{"formula": "Ta2WSnS8", "sg": "#8", "case": "at 1 GPa", "xc": "r²SCAN+D3(BJ)", "electronic DOS in a window of about ±0.4 eV centered on the Fermi energy [states/eV per atom]": 0.333}
{"formula": "V4WCr3N4", "sg": "#38", "case": "same cell size and shape as Nb4WCr3N4", "xc": "HSE06", "electronic DOS in a window of about ±0.4 eV centered on the Fermi energy [states/eV per atom]": 0.423}
{"formula": "ordered Mg2Sc3Hf0.5Zr0.5", "sg": "#139", "case": "ε_biax = +2% in the (001) plane", "xc": "LDA", "electronic DOS in a window of about ±0.4 eV centered on the Fermi energy [states/eV per atom]": 1.207}
{"formula": "Ba3NiRu2Ir3As6", "sg": "#22", "xc": "HSE06", "electronic DOS in a window of about ±0.4 eV centered on the Fermi energy [states/eV per atom]": 0.435}
{"formula": "Ti8Ir3Cu5", "sg": "#99", "xc": "r2SCAN", "electronic DOS in a window of about ±0.4 eV centered on the Fermi energy [states/eV per atom]": 0.835}
{"formula": "LuScNb2Si2", "sg": "#51", "xc": "PBEsol", "electronic DOS in a window of about ±0.4 eV centered on the Fermi energy [states/eV per atom]": 0.781}
{"formula": "ordered SnSi2.5Ge1.5C2", "sg": "#160", "case": "at 1.5 GPa", "xc": "r²SCAN+rVV10", "electronic DOS in a window of about ±0.4 eV centered on the Fermi energy [states/eV per atom]": 0.176}
{"formula": "Sr2Mg2ZnHg3Si4", "sg": "Pm", "xc": "r2SCAN", "electronic DOS in a window of about ±0.4 eV centered on the Fermi energy [states/eV per atom]": 0.148, "ΔE relative to the Cm ordered structure (39% unlike pairs) [meV per atom]": 0.360}
{"formula": "Ni3Ag6Sn2Bi", "sg": "P3m1", "case": "on the lattice of Ni3Cu6Sn2Bi", "xc": "PBEsol", "electronic DOS in a window of about ±0.4 eV centered on the Fermi energy [states/eV per atom]": 0.352}
{"formula": "Pt7Ni4", "sg": "#2", "case": "ε_biax = -1% in the (010) plane", "xc": "r2SCAN", "electronic DOS in a window of about ±0.4 eV centered on the Fermi energy [states/eV per atom]": 1.042, "degree of spin polarisation around E_F [%]": -47.69, "largest local magnetic moment (spin contribution) [μB]": 0.968}
{"formula": "LaPt2Ge2", "sg": "#139", "case": "same cell size and shape as UPt2Ge2", "xc": "r²SCAN-L", "electronic DOS in a window of about ±0.4 eV centered on the Fermi energy [states/eV per atom]": 0.657}
{"formula": "Cd4Sn3S7", "sg": "#44", "xc": "PBEsol", "electronic DOS in a window of about ±0.4 eV centered on the Fermi energy [states/eV per atom]": 0.125}
{"formula": "TiNb2WCo2", "sg": "#107", "case": "ε_biax = +3% in the (001) plane", "xc": "HISS", "electronic DOS in a window of about ±0.4 eV centered on the Fermi energy [states/eV per atom]": 0.601, "strain energy E_s [meV per atom]": 39.01, "average in-plane stress (tensile positive) [GPa]": 13.65}
{"formula": "SrCuTeO6", "sg": "P-31c", "xc": "PBEsol", "electronic DOS in a window of about ±0.4 eV centered on the Fermi energy [states/eV per atom]": 0.506}
{"formula": "VAu4", "sg": "#12", "case": "under +1.2% shear between [010] and [100]", "xc": "HSE06", "electronic DOS in a window of about ±0.4 eV centered on the Fermi energy [states/eV per atom]": 0.229, "strain energy E_s [meV per atom]": 0.501, "τ_shear [GPa]": 0.766}
{"formula": "ZnVAlO4", "sg": "Imma", "case": "no spin", "xc": "BEEF-vdW", "electronic DOS in a window of about ±0.4 eV centered on the Fermi energy [states/eV per atom]": 0.629}
{"formula": "ZrNbW4Cr2N4", "sg": "#107", "xc": "LDA", "electronic DOS in a window of about ±0.4 eV centered on the Fermi energy [states/eV per atom]": 0.365}
{"formula": "W3C", "sg": "#62", "case": "same cell size and shape as Cr3C", "xc": "HISS", "electronic DOS in a window of about ±0.4 eV centered on the Fermi energy [states/eV per atom]": 0.285}
{"formula": "LaFe4Al8", "sg": "#139", "xc": "PBEsol", "electronic DOS in a window of about ±0.4 eV centered on the Fermi energy [states/eV per atom]": 0.629, "degree of spin polarisation around E_F [%]": -32.55, "largest local magnetic moment (spin contribution) [μB]": 1.491, "E_MCA (positive: easy axis, negative: easy plane) [meV per atom]": -0.088, "magnetocrystalline anisotropy constant K (K > 0 for an easy axis) [MJ/m³]": -0.962, "orbital magnetic moment μ_L of the most magnetic species [μB]": 0.051}
{"formula": "FeSi4O4", "sg": "#65", "xc": "rev-vdW-DF2", "electronic DOS in a window of about ±0.4 eV centered on the Fermi energy [states/eV per atom]": 0.281, "degree of spin polarisation around E_F [%]": -34.31, "largest local magnetic moment (spin contribution) [μB]": 1.806}
{"formula": "ordered HfS0.2Se0.8Te", "sg": "#156", "xc": "HSE06", "electronic DOS in a window of about ±0.4 eV centered on the Fermi energy [states/eV per atom]": 0.171}
{"formula": "Ag6BiAsO8", "sg": "R3", "xc": "r2SCAN", "electronic DOS in a window of about ±0.4 eV centered on the Fermi energy [states/eV per atom]": 0.415}
{"formula": "Ag2ZnO4", "sg": "#227", "xc": "LDA", "remark": "doubtful: a missing or small moment may come from starting with too little spin, or none", "electronic DOS in a window of about ±0.4 eV centered on the Fermi energy [states/eV per atom]": 1.032}
{"formula": "Zr2CrWTa4C8", "sg": "#2", "case": "ε_biax = +3% in the (001) plane", "xc": "HSE06", "electronic DOS in a window of about ±0.4 eV centered on the Fermi energy [states/eV per atom]": 0.252, "degree of spin polarisation around E_F [%]": -4.04, "largest local magnetic moment (spin contribution) [μB]": 2.651, "strain energy E_s [meV per atom]": 38.99, "average in-plane stress (tensile positive) [GPa]": 17.75}